DFT results

crystal  space group  case  theory  isomer shift against CaSnO3 or SnO2 (Sn) [mm/s]  quadrupole splitting (Sn) [mm/s]  field gradient Vzz (Sn) [×10²¹ V/m²]  field gradient's asymmetry (Sn)
tetragonal Pt6GaSn  P4/mmm  119Sn Mössbauer spectrum  DFT (r2SCAN)  1.47  -0.15  1.83  0.00